DFT results

At the PET-OMat-S (machine-learned potential) level, AlF5Fe (space group Immm) (uniaxial strain ∥ [010]: +2.25%, transverse dimensions constant) shows a strain-induced change in total energy of 2.586 meV atom⁻¹ and an axial stress under uniaxial loading (tensile positive) of 2.925 GPa.